DFT results

With r2SCAN meta-GGA, we obtain for Sc₂AsSe in R3̄m a volume of 20.5 Å³ per atom.
Calculations on ZnIn₂SnP₄ in I4̄2m with the study of doping limits (r2SCAN+rVV10, against HSE06's band edges) yield an upper limit of the Fermi level under n-type doping, measured down from the CBM of 0.28 eV and a p-type Fermi-level pinning energy above the valence-band maximum of 0.35 eV.
With HSE06 hybrid DFT, we obtain for Lu₈AgGe₃O₂₀ in P1 a computed E_g (direct) of 2.05 eV.
With r2SCAN+rVV10, we obtain for NiSi32 in I-43m (no spin) a volume of 19.5 Å³ per atom.
Calculations on low-temperature Cu₇PS₆ with a calculation of effective masses (r2SCAN on HSE06's structure, without spin-orbit coupling) yield an electron effective mass for density of states calculations of 0.68 m_0, a hole DOS mass of 10.42 m_0, an avg. m_h* of 5.58 m_0, a smallest vertical gap to the next band up among states near the conduction band edge of 0.50 eV, a minimum directional electron effective mass of 0.71 m_0 and an electron effective mass in the heaviest direction of 0.71 m_0.
With r2SCAN meta-GGA, we obtain for Cu₃NiO₆ in Cmmm a D_calc of 5.90 g/cm^3, a decomposition energy (negative if stable) of 107 meV per atom, an energy of cohesion of 3.97 eV atom⁻¹ and a DOS at E_F of 0.19 per eV per atom.
With the study of a defect (r2SCAN, against HSE06's band edges), we obtain for a Ni interstitial (Niᵢ) in Ca₃Si₂O₇ (tricalcium disilicate) in P2₁/c a formation energy of the defect with the Fermi level at mid-gap, under growth conditions that favour it of 2.29 eV and a nickel interstitial defect formation energy relative to the pure element, with the Fermi level at midgap of 2.29 eV.
With r2SCAN+rVV10, we obtain for Y₃Pt₄Ga₇ in C2/m (NSP calculation) a heat of formation of -0.96 eV atom⁻¹.
With r2SCAN meta-GGA, we obtain for the (001) surface plane of Y₃Cu₅ in Cmcm a surface energy σ of 1.24 J/m^2.
With r2SCAN+rVV10, we obtain for MgSbO₂Cl in P2₁/m a m_e* of 0.88 m_0.
With r2SCAN meta-GGA, we obtain for the (103) surface plane of Zn₆GeSi₂Se₁₂ in I4̄2m an ionization potential of 6.04 eV.
With r2SCAN meta-GGA, we obtain for SrLaCuS3 in Pnma a heat of formation of -1.98 eV atom⁻¹.